Relaxed structures from a DFT study of the aqueous equilibrium [Ga(H2O)6]³⁺ + C5H7NO4²⁻ ⇌ [Ga(C5H7NO4)(H2O)3]⁺ + 3 H2O; ligand, in any protonation state: L-glutamate

They can include metastable forms and fragments. Learned potentials proposed many of the starting structures.

A dissolved species (5 C, 1 Ga, 15 H, 1 N and 8 O atoms, charge +1, singlet), relaxed in B3LYP-D4 in a continuum of water:
30
pbc="F F F"
Ga -1.024 0.899 0.234
N 0.468 0.628 -1.152
C 0.598 -0.818 -1.479
C 1.957 -1.4 -1.062
C 2.33 -1.313 0.43
C 1.581 -2.291 1.319
O 1.853 -3.488 1.326
O 0.625 -1.826 2.097
C -0.6 -1.609 -0.915
O -1.449 -0.964 -0.185
O -0.706 -2.807 -1.186
H 0.237 1.16 -1.994
H 1.351 1.017 -0.809
H 0.523 -0.931 -2.571
H 2.728 -0.86 -1.632
H 1.995 -2.447 -1.396
H 2.217 -0.288 0.808
H 3.394 -1.579 0.518
O -0.049 0.594 1.829
O -2.286 1.427 -1.359
O -0.669 2.934 0.286
O -2.726 1.034 1.376
H -2.85 0.689 -1.65
H -1.402 3.537 0.068
H 0.41 -0.816 1.972
H -3.475 1.55 1.032
H -2.561 1.352 2.281
H 0.718 1.178 1.921
H -2.882 2.187 -1.24
H -0.305 3.25 1.132

A dissolved species (5 C, 1 Ga, 13 H, 1 N and 7 O atoms, charge +1, singlet), relaxed in B3LYP-D4 in a continuum of water:
27
pbc="F F F"
Ga 0.89 0.614 0.25
N -0.632 -0.336 1.234
C -0.784 -1.66 0.586
C -1.849 -1.631 -0.535
C -2.03 -0.317 -1.32
C -0.851 0.165 -2.15
O 0.16 0.711 -1.534
O -0.868 0.075 -3.382
C 0.6 -2.13 0.096
O 1.526 -1.227 0.017
O 0.771 -3.315 -0.195
H -1.517 0.178 1.267
H -0.341 -0.453 2.209
H -1.103 -2.402 1.331
H -2.821 -1.846 -0.066
H -1.644 -2.462 -1.226
H -2.874 -0.466 -2.006
H -2.315 0.499 -0.638
O 0.162 2.469 0.676
O 1.904 0.774 2.042
O 2.586 1.358 -0.591
H -0.096 2.984 -0.109
H 0.7 3.062 1.229
H 2.501 0.026 2.219
H 2.425 1.581 2.197
H 2.447 1.689 -1.496
H 3.053 2.06 -0.107

A dissolved species (5 C, 1 Ga, 15 H, 1 N and 8 O atoms, charge +1, singlet), relaxed in B3LYP-D4 in a continuum of water:
30
pbc="F F F"
Ga -1.067 0.091 0.991
N 0.198 -1.083 -0.09
C 1.599 -0.714 0.255
C 2.225 0.331 -0.691
C 2.241 -0.032 -2.176
C 0.999 0.276 -3.021
O 1.058 -0.007 -4.239
O -0.034 0.798 -2.477
C 1.618 -0.133 1.679
O 0.5 0.369 2.109
O 2.664 -0.112 2.325
H 0.015 -1.012 -1.095
H 0.024 -2.059 0.165
H 2.218 -1.621 0.244
H 1.746 1.31 -0.543
H 3.264 0.445 -0.35
H 2.474 -1.102 -2.316
H 3.067 0.51 -2.663
O -2.177 1.313 2.158
O -1.587 -1.463 2.236
O -0.812 1.641 -0.232
O -2.694 -0.526 -0.08
H -3.563 -0.322 0.311
H -2.773 1.936 1.705
H -1.21 -1.411 3.131
H -0.448 1.351 -1.158
H -1.589 2.202 -0.385
H -2.531 -1.674 2.343
H -2.723 -0.189 -0.994
H -2.701 0.887 2.859

A dissolved species (5 C, 1 Ga, 13 H, 1 N and 7 O atoms, charge +1, singlet), relaxed in B3LYP-D4 in a continuum of water:
27
pbc="F F F"
Ga -0.473 0.932 -0.892
N 0.695 0.903 0.792
C 1.722 -0.159 0.648
C 1.296 -1.489 1.296
C 0.287 -2.379 0.549
C -1.112 -1.852 0.416
O -1.423 -0.746 -0.04
O -2.047 -2.689 0.806
C 2.023 -0.363 -0.847
O 1.092 0.006 -1.663
O 3.076 -0.902 -1.193
H 1.153 1.814 0.895
H 0.141 0.77 1.644
H 2.649 0.167 1.138
H 2.208 -2.091 1.411
H 0.931 -1.274 2.312
H 0.235 -3.351 1.054
H 0.631 -2.576 -0.482
O 0.332 2.809 -1.361
O -1.46 0.824 -2.453
O -1.901 1.99 0.224
H 0.216 3.516 -0.703
H -2.367 1.13 -2.318
H -2.626 1.438 0.566
H -2.326 2.718 -0.262
H -0.019 3.162 -2.196
H -2.935 -2.306 0.657

A dissolved species (5 C, 1 Ga, 13 H, 1 N and 7 O atoms, charge +1, singlet), relaxed in B3LYP-D4 in a continuum of water:
27
pbc="F F F"
Ga 0.889 0.618 0.248
N -0.633 -0.328 1.236
C -0.784 -1.657 0.595
C -1.85 -1.636 -0.525
C -2.031 -0.327 -1.318
C -0.851 0.154 -2.148
O 0.153 0.712 -1.533
O -0.863 0.052 -3.379
C 0.6 -2.128 0.106
O 1.524 -1.224 0.019
O 0.772 -3.314 -0.177
H -1.519 0.186 1.265
H -0.342 -0.439 2.212
H -1.101 -2.394 1.345
H -2.821 -1.848 -0.055
H -1.643 -2.471 -1.21
H -2.873 -0.482 -2.005
H -2.32 0.492 -0.641
O 0.176 2.474 0.691
O 1.912 0.775 2.036
O 2.584 1.358 -0.597
H -0.193 2.947 -0.076
H 0.778 3.098 1.134
H 2.531 0.042 2.198
H 2.413 1.593 2.201
H 2.448 1.681 -1.505
H 3.049 2.065 -0.117

A dissolved species with 12 outer waters (5 C, 1 Ga, 39 H, 1 N and 20 O atoms, charge +1, singlet), relaxed in B3LYP-D4 in a continuum of water:
66
pbc="F F F"
Ga -0.153 -0.349 -0.253
N 1.428 -0.537 -1.575
C 1.551 -1.934 -2.06
C 2.9 -2.58 -1.706
C 3.26 -2.681 -0.212
C 2.47 -3.734 0.546
O 2.748 -4.928 0.456
O 1.47 -3.343 1.305
C 0.338 -2.773 -1.623
O -0.55 -2.192 -0.891
O 0.257 -3.946 -2.006
H 1.281 0.085 -2.377
H 2.287 -0.222 -1.117
H 1.487 -1.918 -3.158
H 3.681 -1.982 -2.199
H 2.931 -3.578 -2.166
H 3.167 -1.704 0.281
H 4.315 -2.983 -0.147
O 0.857 -0.915 1.3
O -1.325 0.361 -1.805
O 0.337 1.594 0.118
O -1.828 -0.378 0.855
H -2.26 -0.02 -1.851
H -0.06 2.239 -0.521
H 1.267 -2.313 1.282
H -2.591 0.235 0.658
H -1.646 -0.321 1.825
H 1.656 -0.363 1.4
H -1.436 1.344 -1.774
H 0.019 1.899 1.028
O -2.483 3.509 0.936
H -2.877 4.322 1.287
H -1.787 3.234 1.58
O -3.904 1.239 0.425
H -3.499 2.122 0.616
H -4.584 1.109 1.104
O -1.287 3.037 -1.454
H -1.151 3.763 -2.081
H -1.796 3.394 -0.686
O -0.473 2.42 2.478
H -0.653 1.574 2.945
H 0.396 2.742 2.842
O 2.793 5.65 2.729
H 3.749 5.791 2.809
H 2.582 5.931 1.824
O 0.121 0.32 -4.231
H 0.085 1.22 -4.587
H -0.515 0.324 -3.485
O -3.806 -0.492 -1.82
H -4.062 0.105 -1.088
H -3.723 -1.385 -1.407
O -3.197 -2.958 -0.724
H -3.461 -3.024 0.207
H -2.238 -2.727 -0.702
O 2.857 1.206 1.309
H 3.714 1.196 0.859
H 2.21 1.509 0.642
O 2.028 3.031 3.287
H 2.323 3.942 3.057
H 2.463 2.441 2.633
O -2.12 -5.395 -1.771
H -2.698 -4.695 -1.407
H -1.254 -4.933 -1.843
O -0.74 -0.205 3.305
H -0.862 -0.802 4.058
H -0.01 -0.579 2.738

A dissolved species with 12 outer waters (5 C, 1 Ga, 37 H, 1 N and 19 O atoms, charge +1, singlet), relaxed in B3LYP-D4 in a continuum of water:
63
pbc="F F F"
Ga -0.294 0.584 0.026
N -2.076 -0.17 0.734
C -2.296 -1.497 0.115
C -3.163 -1.407 -1.162
C -3.01 -0.149 -2.038
C -1.636 0.093 -2.633
O -0.714 0.59 -1.88
O -1.416 -0.161 -3.832
C -0.936 -2.163 -0.132
O 0.097 -1.383 -0.118
O -0.874 -3.379 -0.33
H -2.922 0.42 0.654
H -1.946 -0.294 1.742
H -2.82 -2.153 0.824
H -4.215 -1.44 -0.845
H -2.986 -2.312 -1.761
H -3.724 -0.241 -2.867
H -3.29 0.747 -1.465
O -0.783 2.549 0.059
O 0.316 0.761 1.942
O 1.597 0.932 -0.51
H -0.404 3.062 -0.743
H -0.49 3.015 0.859
H 0.295 -0.096 2.487
H 1.236 1.119 2.032
H 1.789 1.378 -1.385
H 2.202 1.285 0.19
O 1.992 2.005 -2.899
H 2.884 2.296 -3.144
H 1.775 1.219 -3.481
O 0.283 -1.463 3.296
H 0.654 -1.337 4.201
H 0.948 -1.994 2.808
O 2.05 -1.947 -2.136
H 1.382 -1.7 -1.462
H 2.875 -1.562 -1.804
O -4.64 1.285 0.811
H -4.804 1.544 1.729
H -4.311 2.105 0.369
O 1.723 -4.426 -0.554
H 0.786 -4.137 -0.462
H 2.068 -3.796 -1.214
O 2.137 -2.427 1.438
H 2.212 -3.284 0.967
H 1.519 -1.932 0.859
O 2.889 1.52 1.743
H 3.348 2.308 2.068
H 3.451 0.728 1.97
O 0.081 3.761 -2.042
H 0.493 4.622 -1.872
H 0.793 3.197 -2.431
O 4.154 -0.787 2.263
H 3.489 -1.439 1.924
H 4.948 -0.931 1.726
O -3.459 3.356 -0.533
H -2.537 3.115 -0.308
H -3.576 4.255 -0.19
O 1.318 -0.207 -4.239
H 0.333 -0.174 -4.154
H 1.593 -0.866 -3.562
O 1.338 -1.091 5.821
H 1.548 -0.161 6.001
H 0.724 -1.343 6.529
